First-principles data

Within r2SCAN molecular dynamics, the recoil ejection of Hf from the surface of reconstructed clean m-HfO2(001) surface, subsequently with O exchanged for 2 F (0.9 per nm²) (Hf given momentum along the outward surface normal, 5 Hf-O and 1 Hf-F bonds to the rest of the surface, Δz = 1.20 Å below the highest atom, 1.06 nm² cell, 0 K) (remark: not checked against measurements) is found to have an estimated outward kinetic energy Ek retained by HfFO2 after ejection by a recoil of 18.36 eV of 1.09 eV, an estimated outward kinetic energy Ek retained by HfFO2 after ejection by a recoil of 21.25 eV of 4.35 eV and an estimated outward kinetic energy Ek retained by HfFO2 after ejection by a recoil of 35.02 eV of 14.40 eV.